Relaxed structures from a DFT study of C on Al's site at the threading edge (a-type) dislocation in AlN (P63mc)

They can include metastable forms and reference structures, such as a clean host or a free molecule. Learned potentials proposed many of the starting structures, and made any amorphous part.

The defect in the dipole's cell (Al339CN340, charge +1), relaxed in r2SCAN:
680
Lattice="26.4386 0 -0.0002 1.6211 26.9622 -0.0001 0 0 9.9566" pbc="T T T"
Al 22.266 16.189 0.007
Al 25.159 16.214 0.01
Al 21.22 19.256 0.009
Al 26.224 19.29 0.011
C 23.717 18.28 0.08
N 23.713 18.55 1.357
N 9.009 9.061 1.818
N 18.874 0.226 1.9
N 22.142 0.165 1.899
N 25.419 0.215 1.9
N 2.311 0.375 1.898
N 15.564 0.395 1.898
N 5.647 0.556 1.898
N 12.247 0.577 1.898
N 8.952 0.652 1.899
N 20.538 2.839 1.894
N 23.772 2.826 1.894
N 0.595 2.899 1.895
N 17.289 2.934 1.895
N 3.911 3.059 1.896
N 13.989 3.105 1.897
N 7.276 3.276 1.899
N 10.633 3.307 1.9
N 18.989 5.545 1.891
N 22.171 5.485 1.889
N 25.357 5.505 1.89
N 2.138 5.608 1.895
N 15.781 5.676 1.897
N 5.428 5.817 1.902
N 12.495 5.894 1.904
N 8.993 6.246 1.927
N 20.664 8.207 1.882
N 23.728 8.175 1.881
N 26.787 8.243 1.881
N 17.627 8.328 1.882
N 3.355 8.416 1.878
N 14.649 8.517 1.878
N 6.241 8.706 1.855
N 11.789 8.794 1.852
N 22.215 10.886 1.875
N 25.205 10.905 1.874
N 19.242 11.002 1.877
N 1.722 11.067 1.874
N 16.31 11.203 1.878
N 4.621 11.335 1.871
N 13.408 11.427 1.869
N 7.51 11.609 1.855
N 10.505 11.641 1.854
N 23.708 13.561 1.866
N 20.765 13.654 1.869
N 26.644 13.7 1.868
N 17.866 13.895 1.88
N 3.092 13.99 1.877
N 14.946 14.097 1.875
N 6.014 14.223 1.87
N 9.009 14.317 1.866
N 12.009 14.271 1.869
N 22.258 16.233 1.854
N 25.161 16.262 1.86
N 1.552 16.646 1.884
N 19.425 16.579 1.884
N 16.496 16.776 1.879
N 4.493 16.863 1.877
N 13.534 16.927 1.876
N 7.492 16.98 1.874
N 10.521 17 1.874
N 21.112 19.263 1.883
N 26.322 19.296 1.882
N 18.169 19.434 1.874
N 2.845 19.486 1.875
N 5.895 19.615 1.88
N 15.15 19.571 1.881
N 8.986 19.674 1.881
N 12.08 19.657 1.881
N 23.747 21.68 1.93
N 20.26 21.96 1.903
N 27.24 21.985 1.904
N 16.969 22.145 1.895
N 4.109 22.173 1.895
N 7.346 22.288 1.891
N 10.551 22.321 1.889
N 13.75 22.271 1.891
N 22.1 24.466 1.909
N 25.41 24.47 1.909
N 2.331 24.663 1.9
N 18.759 24.656 1.9
N 5.655 24.839 1.896
N 15.456 24.838 1.896
N 8.936 24.945 1.895
N 12.19 24.946 1.895
Al 22.287 17.983 2.405
Al 25.148 18.017 2.407
Al 18.897 2.037 2.474
Al 22.151 1.976 2.474
Al 25.413 2.024 2.474
Al 2.281 2.173 2.475
Al 15.606 2.197 2.474
Al 5.623 2.361 2.475
Al 12.281 2.387 2.474
Al 8.959 2.469 2.474
Al 20.566 4.638 2.475
Al 23.767 4.624 2.475
Al 0.548 4.695 2.476
Al 17.356 4.734 2.475
Al 3.818 4.849 2.478
Al 14.097 4.9 2.477
Al 7.162 5.062 2.504
Al 10.731 5.109 2.492
Al 19.105 7.34 2.479
Al 22.187 7.279 2.478
Al 25.281 7.297 2.478
Al 1.917 7.399 2.48
Al 16.061 7.471 2.48
Al 4.927 7.586 2.482
Al 13.085 7.66 2.481
Al 7.775 7.899 2.483
Al 10.286 7.96 2.491
Al 20.696 9.993 2.479
Al 23.716 9.958 2.478
Al 26.732 10.029 2.478
Al 17.712 10.124 2.478
Al 3.259 10.21 2.476
Al 14.777 10.318 2.475
Al 6.16 10.488 2.47
Al 11.883 10.565 2.471
Al 9.017 10.76 2.468
Al 22.212 12.654 2.478
Al 25.213 12.674 2.478
Al 1.732 12.848 2.476
Al 19.247 12.784 2.478
Al 16.337 13.003 2.475
Al 4.629 13.125 2.473
Al 13.423 13.213 2.473
Al 7.536 13.361 2.474
Al 10.499 13.391 2.474
Al 23.717 15.3 2.49
Al 20.748 15.412 2.49
Al 26.682 15.458 2.49
Al 17.885 15.694 2.477
Al 3.101 15.783 2.477
Al 14.964 15.89 2.475
Al 6.027 15.998 2.476
Al 12.008 16.046 2.475
Al 9.013 16.087 2.475
Al 1.456 18.445 2.48
Al 19.548 18.381 2.477
Al 4.414 18.649 2.474
Al 16.606 18.572 2.472
Al 13.588 18.713 2.472
Al 7.458 18.762 2.473
Al 10.529 18.782 2.473
Al 21.829 20.973 2.471
Al 25.66 21.01 2.471
Al 18.531 21.204 2.465
Al 2.532 21.255 2.467
Al 5.765 21.397 2.471
Al 12.135 21.444 2.471
Al 15.315 21.356 2.47
Al 8.959 21.459 2.471
Al 23.753 23.571 2.459
Al 20.376 23.757 2.472
Al 27.141 23.779 2.472
Al 17.06 23.938 2.472
Al 4.037 23.962 2.472
Al 7.319 24.079 2.472
Al 10.562 24.115 2.472
Al 13.796 24.065 2.472
Al 22.121 26.299 2.473
Al 25.404 26.302 2.473
Al 2.299 26.463 2.474
Al 18.803 26.461 2.473
Al 5.634 26.637 2.473
Al 15.49 26.639 2.472
Al 8.936 26.748 2.472
Al 12.206 26.75 2.472
N 7.741 7.819 4.339
N 10.315 7.857 4.341
N 9.021 10.73 4.326
N 22.311 17.995 4.255
N 25.111 18.044 4.259
N 22.152 1.996 4.385
N 25.416 2.049 4.384
N 18.896 2.057 4.385
N 2.284 2.203 4.385
N 15.606 2.22 4.386
N 5.629 2.39 4.389
N 12.278 2.412 4.39
N 8.96 2.492 4.39
N 23.767 4.639 4.379
N 0.546 4.715 4.38
N 17.362 4.747 4.381
N 20.569 4.651 4.379
N 3.815 4.873 4.384
N 14.104 4.917 4.386
N 7.189 5.103 4.391
N 10.725 5.134 4.393
N 19.113 7.339 4.37
N 22.188 7.283 4.371
N 25.276 7.302 4.37
N 1.903 7.397 4.368
N 16.079 7.459 4.369
N 4.898 7.565 4.361
N 13.121 7.63 4.361
N 20.695 9.989 4.366
N 23.717 9.958 4.366
N 26.734 10.025 4.365
N 17.711 10.11 4.367
N 3.264 10.196 4.364
N 14.776 10.295 4.365
N 6.165 10.462 4.353
N 11.882 10.534 4.351
N 22.213 12.655 4.362
N 25.217 12.675 4.362
N 1.741 12.84 4.364
N 19.243 12.774 4.365
N 16.327 12.98 4.367
N 4.643 13.104 4.362
N 13.413 13.191 4.361
N 7.546 13.342 4.351
N 10.495 13.371 4.35
N 23.719 15.315 4.361
N 20.755 15.414 4.366
N 26.675 15.467 4.367
N 17.879 15.669 4.366
N 3.11 15.762 4.365
N 14.958 15.871 4.367
N 6.035 15.983 4.362
N 12.003 16.032 4.362
N 9.014 16.077 4.36
N 19.547 18.345 4.364
N 1.452 18.417 4.368
N 4.411 18.64 4.371
N 16.61 18.557 4.372
N 13.589 18.706 4.371
N 7.456 18.759 4.37
N 10.528 18.78 4.37
N 21.903 20.922 4.421
N 25.606 20.983 4.417
N 18.56 21.2 4.394
N 2.51 21.259 4.392
N 5.756 21.408 4.383
N 15.327 21.361 4.384
N 8.956 21.47 4.379
N 12.138 21.452 4.379
N 23.757 23.613 4.388
N 20.388 23.767 4.392
N 27.135 23.799 4.391
N 4.034 23.985 4.387
N 17.065 23.956 4.387
N 7.319 24.1 4.383
N 10.562 24.132 4.382
N 13.798 24.082 4.384
N 22.118 26.322 4.39
N 25.41 26.329 4.39
N 2.301 26.492 4.388
N 18.804 26.483 4.388
N 5.637 26.666 4.387
N 15.489 26.663 4.387
N 8.939 26.772 4.386
N 12.206 26.772 4.386
Al 5.421 5.826 4.939
Al 12.512 5.899 4.935
Al 9.005 6.301 4.861
Al 9.014 9 4.938
Al 22.143 0.196 4.964
Al 18.868 0.258 4.963
Al 25.428 0.253 4.963
Al 2.317 0.411 4.963
Al 15.559 0.423 4.962
Al 5.652 0.586 4.96
Al 12.244 0.601 4.96
Al 8.953 0.674 4.959
Al 23.774 2.849 4.962
Al 0.599 2.927 4.96
Al 20.538 2.86 4.962
Al 17.288 2.957 4.96
Al 3.913 3.089 4.958
Al 13.989 3.128 4.957
Al 7.279 3.308 4.952
Al 10.634 3.33 4.951
Al 22.171 5.495 4.961
Al 25.355 5.517 4.96
Al 2.131 5.621 4.956
Al 18.994 5.553 4.959
Al 15.792 5.684 4.954
Al 20.664 8.202 4.964
Al 23.728 8.172 4.964
Al 26.785 8.238 4.964
Al 17.63 8.316 4.963
Al 3.353 8.402 4.963
Al 14.655 8.496 4.962
Al 6.247 8.673 4.953
Al 11.785 8.752 4.953
Al 22.212 10.875 4.967
Al 25.211 10.895 4.967
Al 1.735 11.05 4.966
Al 19.234 10.985 4.967
Al 16.299 11.177 4.964
Al 4.64 11.308 4.961
Al 13.396 11.399 4.961
Al 7.527 11.577 4.958
Al 10.497 11.61 4.958
Al 20.756 13.638 4.972
Al 23.71 13.552 4.972
Al 26.657 13.686 4.971
Al 17.846 13.865 4.965
Al 3.118 13.961 4.964
Al 14.93 14.071 4.964
Al 6.035 14.199 4.963
Al 9.013 14.3 4.961
Al 11.998 14.25 4.963
Al 22.261 16.261 4.963
Al 25.158 16.296 4.961
Al 19.398 16.546 4.969
Al 1.584 16.618 4.97
Al 4.509 16.845 4.968
Al 16.482 16.754 4.968
Al 13.524 16.912 4.966
Al 7.499 16.97 4.965
Al 10.52 16.99 4.965
Al 23.694 18.822 5.02
Al 21.086 19.199 4.97
Al 26.337 19.25 4.973
Al 18.167 19.416 4.979
Al 2.848 19.477 4.98
Al 5.897 19.615 4.969
Al 15.148 19.565 4.97
Al 8.986 19.676 4.966
Al 12.079 19.657 4.967
Al 23.772 21.825 5.014
Al 20.262 21.982 4.986
Al 27.249 22.017 4.984
Al 4.11 22.196 4.969
Al 16.972 22.163 4.969
Al 7.347 22.305 4.966
Al 10.552 22.336 4.964
Al 13.75 22.285 4.965
Al 22.096 24.512 4.967
Al 25.421 24.522 4.967
Al 2.338 24.699 4.967
Al 18.755 24.685 4.967
Al 5.66 24.868 4.965
Al 15.452 24.862 4.964
Al 8.938 24.968 4.963
Al 12.189 24.966 4.962
N 6.241 8.706 6.834
N 11.789 8.793 6.83
N 9.009 9.06 6.796
N 4.621 11.334 6.849
N 13.407 11.426 6.848
N 7.51 11.609 6.834
N 10.505 11.641 6.833
N 23.707 13.582 6.845
N 6.015 14.222 6.848
N 9.009 14.317 6.845
N 12.009 14.271 6.847
N 22.267 16.309 6.84
N 25.147 16.344 6.84
N 23.695 19.011 6.77
N 18.872 0.231 6.878
N 22.142 0.171 6.878
N 25.422 0.222 6.878
N 2.311 0.376 6.876
N 15.565 0.394 6.876
N 5.647 0.556 6.876
N 12.247 0.577 6.877
N 8.952 0.652 6.877
N 20.538 2.841 6.872
N 23.773 2.828 6.872
N 0.596 2.901 6.873
N 17.288 2.936 6.874
N 3.911 3.06 6.875
N 13.989 3.105 6.875
N 7.276 3.276 6.877
N 10.633 3.307 6.878
N 18.989 5.546 6.87
N 22.171 5.487 6.868
N 25.357 5.506 6.869
N 2.138 5.61 6.873
N 15.781 5.677 6.875
N 5.427 5.817 6.88
N 12.495 5.894 6.883
N 8.993 6.246 6.906
N 20.665 8.209 6.86
N 23.728 8.178 6.86
N 26.786 8.246 6.859
N 17.628 8.329 6.861
N 3.354 8.418 6.856
N 14.648 8.517 6.856
N 22.216 10.893 6.853
N 25.203 10.913 6.852
N 19.244 11.006 6.856
N 1.719 11.073 6.853
N 16.31 11.202 6.856
N 20.771 13.668 6.851
N 26.637 13.717 6.851
N 17.863 13.892 6.858
N 3.094 13.988 6.855
N 14.945 14.095 6.854
N 1.567 16.642 6.857
N 19.408 16.572 6.858
N 16.491 16.774 6.858
N 4.496 16.861 6.855
N 13.532 16.927 6.854
N 7.493 16.98 6.853
N 10.521 17 6.853
N 21.056 19.224 6.859
N 26.362 19.269 6.862
N 18.153 19.428 6.867
N 2.855 19.483 6.867
N 5.898 19.614 6.861
N 15.144 19.571 6.862
N 8.986 19.674 6.86
N 12.079 19.657 6.86
N 23.764 21.797 6.908
N 20.275 21.949 6.884
N 27.235 21.982 6.884
N 16.973 22.144 6.874
N 4.107 22.172 6.874
N 7.345 22.288 6.869
N 10.551 22.322 6.868
N 13.75 22.271 6.87
N 22.1 24.484 6.887
N 25.415 24.491 6.887
N 2.33 24.663 6.879
N 18.763 24.653 6.879
N 5.654 24.839 6.875
N 15.457 24.837 6.875
N 8.935 24.945 6.873
N 12.19 24.946 6.873
Al 6.16 10.487 7.448
Al 11.883 10.565 7.45
Al 9.017 10.76 7.447
Al 23.717 15.335 7.441
Al 20.761 15.439 7.443
Al 26.664 15.491 7.441
Al 22.347 18.06 7.432
Al 25.072 18.101 7.431
Al 21.893 20.92 7.418
Al 25.618 20.982 7.429
Al 18.541 21.199 7.444
Al 2.525 21.252 7.447
Al 5.764 21.397 7.45
Al 12.135 21.444 7.45
Al 15.317 21.355 7.448
Al 18.895 2.04 7.453
Al 22.151 1.979 7.453
Al 25.414 2.028 7.453
Al 2.282 2.174 7.453
Al 15.606 2.197 7.452
Al 5.623 2.361 7.453
Al 12.281 2.387 7.452
Al 8.959 2.469 7.452
Al 20.566 4.64 7.454
Al 23.767 4.626 7.454
Al 0.549 4.697 7.454
Al 17.356 4.735 7.454
Al 3.818 4.85 7.457
Al 14.097 4.9 7.456
Al 7.162 5.062 7.482
Al 10.731 5.109 7.47
Al 19.106 7.342 7.457
Al 22.187 7.281 7.456
Al 25.281 7.299 7.456
Al 1.916 7.401 7.458
Al 16.061 7.471 7.458
Al 4.926 7.586 7.46
Al 13.085 7.659 7.459
Al 7.775 7.899 7.461
Al 10.286 7.959 7.47
Al 20.697 9.997 7.456
Al 23.716 9.962 7.456
Al 26.73 10.034 7.456
Al 17.714 10.126 7.456
Al 3.257 10.212 7.454
Al 14.777 10.317 7.454
Al 22.216 12.664 7.454
Al 25.209 12.684 7.454
Al 19.252 12.791 7.455
Al 1.726 12.858 7.452
Al 16.336 13.001 7.454
Al 4.629 13.123 7.451
Al 13.422 13.212 7.451
Al 7.536 13.361 7.452
Al 10.499 13.39 7.452
Al 17.881 15.689 7.456
Al 3.103 15.78 7.456
Al 14.962 15.888 7.453
Al 6.029 15.997 7.454
Al 12.007 16.045 7.453
Al 9.013 16.087 7.453
Al 1.458 18.432 7.462
Al 19.539 18.365 7.463
Al 4.418 18.645 7.456
Al 16.599 18.568 7.456
Al 13.586 18.712 7.453
Al 7.46 18.761 7.453
Al 10.528 18.781 7.452
Al 8.958 21.459 7.45
Al 23.756 23.612 7.468
Al 20.386 23.749 7.451
Al 27.135 23.777 7.452
Al 17.063 23.936 7.451
Al 4.035 23.961 7.452
Al 7.319 24.079 7.451
Al 10.562 24.115 7.451
Al 13.797 24.065 7.451
Al 22.118 26.308 7.453
Al 25.409 26.312 7.454
Al 2.299 26.463 7.453
Al 18.805 26.459 7.452
Al 5.633 26.636 7.451
Al 15.491 26.639 7.451
Al 8.936 26.748 7.451
Al 12.206 26.75 7.45
N 19.112 7.339 9.349
N 22.188 7.282 9.349
N 25.276 7.301 9.348
N 1.904 7.396 9.346
N 16.079 7.459 9.347
N 4.898 7.565 9.339
N 13.121 7.63 9.34
N 7.741 7.82 9.318
N 10.315 7.858 9.319
N 20.694 9.988 9.344
N 23.717 9.957 9.344
N 26.736 10.023 9.342
N 17.71 10.11 9.345
N 3.265 10.195 9.341
N 14.776 10.296 9.343
N 6.165 10.463 9.332
N 11.882 10.534 9.33
N 9.021 10.731 9.305
N 22.21 12.65 9.339
N 25.221 12.669 9.338
N 1.743 12.84 9.339
N 19.242 12.775 9.341
N 16.329 12.983 9.345
N 4.642 13.106 9.34
N 13.414 13.192 9.34
N 7.546 13.342 9.329
N 10.495 13.372 9.329
N 23.721 15.292 9.321
N 20.762 15.42 9.324
N 26.673 15.469 9.325
N 17.894 15.677 9.349
N 3.098 15.768 9.347
N 14.965 15.873 9.346
N 6.03 15.985 9.341
N 12.005 16.033 9.341
N 9.013 16.078 9.339
N 7.448 18.759 9.35
N 10.529 18.78 9.349
N 22.152 1.994 9.364
N 25.415 2.047 9.364
N 18.896 2.056 9.364
N 2.284 2.202 9.364
N 15.605 2.22 9.364
N 5.629 2.39 9.368
N 12.278 2.411 9.368
N 8.96 2.492 9.368
N 23.767 4.639 9.357
N 0.546 4.714 9.358
N 17.362 4.747 9.359
N 20.568 4.651 9.357
N 3.815 4.873 9.363
N 14.104 4.918 9.364
N 7.189 5.103 9.369
N 10.725 5.134 9.371
N 22.521 18.012 9.365
N 24.918 18.045 9.366
N 1.351 18.418 9.357
N 19.661 18.352 9.357
N 4.381 18.637 9.353
N 16.645 18.555 9.354
N 13.6 18.706 9.351
N 21.88 20.961 9.369
N 25.614 21.002 9.374
N 18.563 21.203 9.369
N 2.504 21.258 9.369
N 5.753 21.406 9.361
N 15.33 21.36 9.361
N 8.955 21.469 9.357
N 12.139 21.451 9.357
N 23.754 23.589 9.399
N 20.383 23.775 9.369
N 27.135 23.801 9.37
N 4.032 23.982 9.366
N 17.065 23.954 9.366
N 7.318 24.099 9.362
N 10.562 24.131 9.361
N 13.799 24.081 9.362
N 22.12 26.319 9.372
N 25.408 26.323 9.372
N 2.301 26.491 9.366
N 18.803 26.484 9.366
N 5.636 26.665 9.365
N 15.489 26.662 9.365
N 8.939 26.771 9.364
N 12.206 26.771 9.364
Al 9.005 6.301 9.839
Al 22.143 0.193 9.942
Al 25.427 0.249 9.941
Al 18.868 0.255 9.941
Al 2.317 0.41 9.941
Al 15.559 0.423 9.94
Al 5.652 0.585 9.939
Al 12.244 0.601 9.938
Al 8.953 0.673 9.937
Al 23.774 2.848 9.94
Al 0.598 2.926 9.939
Al 20.538 2.859 9.94
Al 17.288 2.956 9.938
Al 3.913 3.088 9.936
Al 13.989 3.128 9.935
Al 7.279 3.307 9.93
Al 10.634 3.33 9.929
Al 22.171 5.495 9.939
Al 25.355 5.516 9.938
Al 2.131 5.621 9.934
Al 18.994 5.553 9.937
Al 15.792 5.684 9.932
Al 5.421 5.826 9.918
Al 12.512 5.9 9.914
Al 20.664 8.201 9.942
Al 23.728 8.171 9.942
Al 26.786 8.237 9.942
Al 17.63 8.316 9.941
Al 3.353 8.402 9.941
Al 14.656 8.496 9.941
Al 6.247 8.673 9.931
Al 11.785 8.752 9.931
Al 9.014 9 9.916
Al 22.211 10.87 9.946
Al 25.212 10.889 9.945
Al 1.736 11.049 9.943
Al 19.233 10.984 9.944
Al 16.299 11.178 9.942
Al 4.64 11.309 9.939
Al 13.396 11.4 9.94
Al 7.527 11.578 9.936
Al 10.498 11.61 9.937
Al 23.711 13.531 9.948
Al 20.754 13.634 9.945
Al 26.662 13.679 9.944
Al 17.848 13.869 9.944
Al 3.117 13.964 9.943
Al 14.931 14.072 9.943
Al 6.035 14.2 9.941
Al 9.013 14.3 9.939
Al 11.998 14.251 9.941
Al 4.502 16.844 9.948
Al 16.492 16.754 9.948
Al 13.529 16.912 9.945
Al 7.497 16.969 9.944
Al 10.52 16.99 9.943
Al 18.223 19.412 9.944
Al 2.799 19.47 9.945
Al 5.881 19.613 9.946
Al 15.167 19.563 9.946
Al 8.983 19.675 9.944
Al 12.084 19.656 9.944
Al 23.748 21.727 9.947
Al 20.271 21.981 9.934
Al 27.234 22.011 9.939
Al 4.105 22.19 9.945
Al 16.976 22.158 9.944
Al 7.345 22.303 9.943
Al 10.552 22.334 9.942
Al 13.752 22.283 9.943
Al 22.097 24.501 9.945
Al 25.416 24.508 9.946
Al 2.336 24.697 9.944
Al 18.755 24.685 9.943
Al 5.659 24.867 9.942
Al 15.453 24.86 9.942
Al 8.938 24.967 9.941
Al 12.189 24.965 9.94
Al 1.567 16.621 9.952
Al 19.418 16.554 9.951
